Computed values

Calculations on a surface Si atom (bonded to 3 O, and to O of the adsorbate; 3.3 Å below the adsorbate-free surface's top heavy atom) beside adsorbed atomic O on amorphous SiO2 with 4.1 F per nm² (coverage 0.69 per nm²) with r2SCAN+rVV10 (remark: one small patch, and a learned potential made the glass; the surface is metastable, as it has a lower form; a bond of the surface opens) yield a shortest bond length Si-O of 1.60 Å, a longest bond length Si-O of 1.62 Å and a bond length Si-O (to the adsorbate) of 1.66 Å.